Task: estimate the LDA (VWN) result for phi-AgIn2 [I4/mcm, no. 140] (-3% (001) biaxial strain).
Answer: calculated band gap 0.00 eV
As measured, unstrained AgIn2 (C16, I4/mcm) has a band gap of 0 eV (a metal, no gap).

Task: estimate the DFT-r2SCAN result for ScTi2PtN [I4/mcm].
Answer: formation energy -1.45 eV/atom